DFT results

According to r2SCAN meta-GGA, the (201) face of CrGe (space group P2_13) has a surface formation energy of 1.10 J m⁻².
According to r2SCAN meta-GGA, the (061) surface of Be4Ga2Ge3SiN10 (space group C2) (remark: may be polar) has a surface formation energy of 3.14 J m⁻².
According to r2SCAN meta-GGA, the (100) face of Rb2B4O7 (space group P-1) has a surface formation energy of 0.33 J m⁻².
At the r2SCAN+rVV10 level, the (001) face of MnNBr (space group Pmmn) shows a surface formation energy of 0.15 J m⁻².
According to r2SCAN meta-GGA, the (100) face of double perovskite OsNd2LiO6 has a surface formation energy of 1.18 J m⁻².
According to r2SCAN meta-GGA, the (111) face of Pd6NiCa (space group Fm-3m) has a surface formation energy of 1.21 J m⁻².
According to r2SCAN meta-GGA, the (10-17) face of Mn7V2Nb3 (space group R3m) has a surface formation energy of 2.45 J m⁻².
At the r2SCAN meta-GGA level, the (203) face of BiPbOF3 (space group P4/nmm) shows a surface formation energy of 0.33 J m⁻².
At the r2SCAN meta-GGA level, the (311) surface of ScNiSb (space group F-43m) (no spin) (remark: perhaps lowered by a distortion) shows a surface formation energy of 0.39 J m⁻².
According to r2SCAN meta-GGA, the (110) face of Fe4Bi2O9 (space group Pbam) has a surface formation energy of 0.95 J m⁻².
According to r2SCAN meta-GGA, the (131) face of Sc2Ca2O5 (space group Cmcm) has a surface formation energy of 1.16 J m⁻².
At the r2SCAN meta-GGA level, the (11-20) face of MnHf5Sb3 (space group P6_3/mcm) shows a surface formation energy of 1.26 J m⁻².
At the r2SCAN+rVV10 level, the (100) face of tetragonal WO3 (space group P4/ncc) shows a surface formation energy of 0.85 J m⁻².
At the DFT (PBEsol) level, the (112) surface of VCrCo2Si2 (space group P21/m) shows a surface formation energy of 2.65 J m⁻².
At the r2SCAN+rVV10 level, the (101) face of Tl4Sb4TeS7 (space group P1) shows a surface formation energy of 0.29 J m⁻².
At the r2SCAN meta-GGA level, the (113) surface of CoNi6Ga (space group P4/mmm) shows a surface formation energy of 2.19 J m⁻².